Compound & Symmetry & Functional & Bulk modulus [GPa] & observed \\
\hline
Zr2IrGa8 & P4/mmm & r2SCAN & 114 & - \\
Pd$_2$Te$_3$ & P$\bar{3}$m1, No. 164 & r²SCAN+rVV10 & 77 & - \\
Ni5O4(AsO4)2 & C2 & r²SCAN+U & 113 & - \\
Sc$_4$Cu$_2$ZnGa & R$\bar{3}$m, No. 166 & r2SCAN & 90 & - \\
Mg$_7$Ni$_2$In$_2$ & Immm, No. 71 & r2SCAN & 57 & - \\
U$_3$ZnNa$_4$N$_8$ & R-3m & r2SCAN & 101 & - \\
Ti2GeC MAX phase & P63/mmc & r2SCAN & 166 & bulk modulus 211 GPa (298 K, compression) \\
Ca$_4$Zn$_3$Ga & R$\bar{3}$m, No. 166 & r2SCAN & 38 & - \\
Sc$_2$Zn$_6$Si$_3$ & P$\bar{6}$2m, No. 189 & r2SCAN & 97 & - \\
CsIO$_4$ & Pnma, No. 62 & r2SCAN & 17 & - \\
ZrVCr & Imma, No. 74 & r2SCAN & 101 & - \\
CaNi$_2$O$_4$ & C2/c, No. 15 & r²SCAN+U & 114 & - \\
Ti$_2$CoGa$_2$ & I4$_1$/amd, No. 141 & r2SCAN & 140 & - \\
Ca$_2$GdO$_3$ & P$\bar{3}$m1, No. 164 & r2SCAN & 129 & - \\
Zr2CSb & P63/mmc & r2SCAN & 143 & - \\
NiB & Cmcm, No. 63 & r2SCAN & 278 & - \\
SrPtCu & Imma, No. 74 & r2SCAN & 95 & - \\
C$_7$H$_5$NO$_5$Sr & P$\bar{1}$, No. 2 & r²SCAN+rVV10 & 39 & - \\
TmAu3Al7 & R-3c & r2SCAN & 115 & - \\
V2CrRu & P4/mmm & r2SCAN & 169 & - \\
La$_2$MnNiSi$_4$ & Amm2, No. 38 & r2SCAN & 100 & - \\
LaMnCuGe2 & I-4m2 & r2SCAN & 91 & - \\
L12 UTl$_3$ & - & r2SCAN & 57 & - \\
Sc2Rh3Sn2 & R3m & r2SCAN & 143 & - \\